Simulation summary

According to DD-RSH-CAM, the Ga_Mg defect in GaMg₂AgS₄ (space group #121) (remark: further charges may be stable) has a charge-state transition level (+/−) referenced to the VBM of 3.60 eV and a charge-state transition level (+/−) under the CBM of 0.51 eV.
According to DD-RSH-CAM, Sm-site Fe in NaSe₂Sm (space group R3̄m) (remark: 4f levels left out) has a charge-state transition level (+/0) referenced to the VBM of 0.01 eV, a charge-state transition level (+/0) under the CBM of 2.99 eV, a charge-state transition level (0/−) referenced to the VBM of 1.13 eV and a charge-state transition level (0/−) under the CBM of 1.88 eV.